First-principles data

Calculations on TlInZnSiTe4 in I222 with SevenNet-0 (machine-learned potential) yield an ω_max(Γ) of the simulation cell of 306.1 cm^-1.

With GGA-PBEsol, we obtain for Lu4S2TeSeH4 in C2/m a hole eff. mass (directional harmonic avg.) of 0.188 mₑ, an arithmetic mean of the Voigt and Reuss shear moduli of 75.65 GPa, an aggregate Young's modulus Y (VRH) of 178.9 GPa, a ν (Hill average) of 0.182 and a speed of sound (longitudinal, polycrystalline) of 4.648 km/s.

With GGA-PBEsol, we obtain for Ba2CuO3 in Immm (uniaxial [001] strain of +0.5%) a softest optical mode frequency at q = 0 (negative if unstable) of 88.53 cm^-1.

With TASK, we obtain for InAl3As3N in Pm a computed VBM–CBM gap of 0.00 eV.

With HISS, we obtain for Fe2PdAl3 in P-3m1 (remark: doubtful: a missing or small moment may come from starting with too little spin, or none) an ω_max(Γ) of the simulation cell of 383.2 cm^-1.

Calculations on Ga3AlP3As in Amm2 with DSH yield a computed VBM–CBM gap of 2.15 eV.

Calculations on anti-ThCr2Si2-type Gd2BiO2 (biaxial ε∥ = -1%, (001) plane) with CHGNet 0.3.0 (machine-learned potential) yield an E_strain of 2.211 meV/atom and a half-trace of the in-plane stress tensor (compression negative) of -1.757 GPa.

With HSE, we obtain for SrAgP in P6_3/mmc a computed direct band gap of 0.932 eV.

With PET-MAD-S 1.6 (machine-learned potential), we obtain for Fr2Ga2Sb2O in C2/m a B0 of 28 GPa.

Calculations on YTaO4 in Cmc2_1 with GGA-PBEsol yield a softest optical mode frequency at q = 0 (negative if unstable) of 69.89 cm^-1, an average high-frequency dielectric constant of 4.874 and a long-wavelength refractive index n∞ averaged over polarisation directions of 2.208.

Calculations on ordered HfS1.5Te0.5 in P3m1 with vdW-DF-C09 yield a DOS within ~0.2 eV of EF of 0.242 states/eV per atom.

Calculations on LiScIrSb in F-43m with HSEsol yield a computed VBM–CBM gap of 1.32 eV.

With HSE, we obtain for AgAsSe2 in R3m a computed direct band gap of 1.060 eV. Measurements on AgAsSe2 (rocksalt (B1), Fm-3m) find a band gap of 0.9 eV.

With HSE, we obtain for BaMg3Se4 in P6_3/mmc a computed VBM–CBM gap of 2.45 eV.

With PBEsol+DMFT, we obtain for TiTaMoAl in F-43m a highest long-lived on-site d-electron moment in the paramagnetic (PM) phase of 0.061 μB, a maximum equal-time d-shell moment of 1.634 μB and a ratio of the quasiparticle effective mass to the band mass of 1.065.

With vdW-DF-cx, we obtain for Cs3RbAu2Bi2 in Pm (remark: doubtful: it includes the strain energy of another functional's geometry) a heat of formation of -0.43 eV/atom.

Calculations on Pd9InSb2 in P-3m1 (+2.25% shear, axes [0001] and [1-100]) with r²SCAN (remark: without LO-TO splitting) yield a maximum zone-center phonon frequency (no LO-TO splitting) of 198 cm^-1.

Calculations on YCu4Al2 in I4/mmm with GGA-PBEsol yield a DOS within ~0.2 eV of EF of 0.382 states/eV per atom, an arithmetic mean of the Voigt and Reuss shear moduli of 57.39 GPa, an aggregate Young's modulus Y (VRH) of 148.6 GPa, an elastic stiffness coefficient c11 of 221.4 GPa, an elastic stiffness coefficient c12 of 91.73 GPa and an elastic stiffness coefficient c13 of 55.17 GPa.

Calculations on WC in Cmcm (keeping the WB lattice) with DFT-LDA yield a DOS within ~0.2 eV of EF of 0.445 states/eV per atom and a Fermi-surface average of vF of 6.171 10⁵ m/s.

Calculations on In2CN2O2 in P63/mmc with SevenNet-l3i5 (machine-learned potential) (remark: without LO-TO splitting) yield a maximum zone-center phonon frequency (no LO-TO splitting) of 2216 cm^-1.

With GGA-PBEsol, we obtain for Cd4SbAsI2 in I-4 (remark: doubtful) an εs of 13.4.

With GGA-PBEsol, we obtain for BaSr3Ca2S6 in Cm an average high-frequency dielectric constant of 5.035 and a long-wavelength refractive index n∞ averaged over polarisation directions of 2.244.

With PET-OMat-S (machine-learned potential), we obtain for In4P2NSb in P3m1 a heat of formation of 0.04 eV/atom.

Calculations on Zr2TeSe in Imma with DFT-LDA yield a DOS within ~0.4 eV of EF of 0.573 states/eV per atom and an energy of mixing ΔE_mix (reference states: ZrTe and ZrSe, both in space group P4/nmm) of 32.98 meV/atom.